compound  case  functional  remark  result
HBr-covered Si(111)-(2×2) adatom–rest-atom reconstruction (7.8 HBr per nm², starting from the bare surface)  in-plane supercell area: 1.53 nm2  r2SCAN+rVV10  a rebuilt layer, which a real surface needn't reach  Q$_{Bader}$ (mean) of added H bound to 1 Si -0.65 e; average H-Si distance for added H with 1 bonded Si neighbors 1.484 angstrom
hydroxylated MgO(111) (13.1 bridging OH/nm²) after OH → F exchange at 9.8 sites per nm²  in-plane supercell area: 0.92 nm2  r2SCAN+rVV10  -  Q$_{Bader}$ (mean) of added F bound to 3 Mg -0.91 e; average F-Mg distance for added F with 3 bonded Mg neighbors 1.972 angstrom